Computed values

SCAN run on calcium dicarbide (CaC2) (I4/mmm) (remark: doubtful: it includes the strain energy of another functional's geometry) finished: energy of formation = -0.2 eV per atom [lab value: formation enthalpy = -62.7 kJ/mol (298 K)]
DFT-LDA run on ordered Nb0.5Ta0.5TiO4 (C2/m) (remark: doubtful: it includes the strain energy of another functional's geometry) finished: energy of formation = -3.2 eV per atom
SCAN run on ThReB4 (Cmmm) (remark: doubtful: it includes the strain energy of another functional's geometry) finished: energy of formation = -0.6 eV per atom
PET-MAD-S 1.6 (machine-learned potential) run on CaAl2Si2 (P-3m1) finished: energy of formation = -0.3 eV per atom
RPBE run on RuCoNi (P21/m) (remark: doubtful: it includes the strain energy of another functional's geometry) finished: energy of formation = 0.2 eV per atom
PET-OMat-S (machine-learned potential) run on ordered In0.25Al0.125Ga0.625 (Fmmm) (remark: doubtful: it relaxed to a cell whose proportions differ from the given one's by over 8%) finished: energy of formation = 0.1 eV per atom
DFT (PBE) run on In6P2As3Sb (Cm) (remark: doubtful: it includes the strain energy of another functional's geometry) finished: energy of formation = -0.2 eV per atom
DFT (PBE) run on Zr3VO8 (Immm) finished: energy of formation = -3.1 eV per atom
DFT-LDA run on ZrFe6Si3Ge3 (P3m1) (remark: not the ground state; doubtful: it includes the strain energy of another functional's geometry) finished: energy of formation = -0.5 eV per atom
rev-vdW-DF2 run on ordered W0.25Mo0.75Te1.25Se0.75 (Pm) finished: energy of formation = -0.4 eV per atom
optB88-vdW run on Cd3CoSe3S (Amm2) (remark: doubtful: it includes the strain energy of another functional's geometry) finished: energy of formation = -0.4 eV per atom
PBE+D3(BJ) run on HfSTe (P3m1), sheet, 1 layer finished: energy of formation = -1.1 eV per atom